AlInN3Sc in Imm2, uniaxial strain ε = -0.5% along [001]
functional: SevenNet-l3i5 (machine-learned potential)
energy relative to the unstrained structure: 0.247 meV per atom
applied uniaxial stress (σ > 0 for tension): -1.422 GPa

Cd3S2Se in P3m1, -3% biaxial strain in the (0001) plane, other dimensions held
functional: PET-MAD-S 1.6+D3(BJ) (machine-learned potential)
energy relative to the unstrained structure: 19.76 meV per atom
avg. in-plane stress (+ = tension): -4.320 GPa

spinel CdIn2O4 in Fd-3m, +1.5% biaxial strain in the (001) plane
functional: PBEsol
energy relative to the unstrained structure: 2.235 meV per atom
avg. in-plane stress (+ = tension): 2.003 GPa

KSbSe2 in P2/c, (100) in-plane biaxial strain of -3%
functional: PBE
energy relative to the unstrained structure: 5.463 meV per atom
avg. in-plane stress (+ = tension): -0.860 GPa

C5Hf2Mo3 in R-3m, (0001) in-plane biaxial strain of +2%
functional: PET-MAD-S 1.6 (machine-learned potential)
energy relative to the unstrained structure: 14.53 meV per atom
avg. in-plane stress (+ = tension): 10.51 GPa

Ge3Si2Sn in P3m1, uniaxial strain ε = +2% along [0001]
functional: GFN1-xTB (tight binding)
energy relative to the unstrained structure: 3.267 meV per atom
applied uniaxial stress (σ > 0 for tension): 2.082 GPa

Hf3O8Sn in Pmm2, uniaxially strained by +2% along [100], zero transverse strain
functional: PET-OMAD-S (machine-learned potential)
energy relative to the unstrained structure: 4.654 meV per atom
applied uniaxial stress (σ > 0 for tension): 6.631 GPa

Ga7As6Sb in I-4m2, -1.6% biaxial strain in the (001) plane
functional: GFN1-xTB (tight binding)
energy relative to the unstrained structure: 3.281 meV per atom
avg. in-plane stress (+ = tension): -1.358 GPa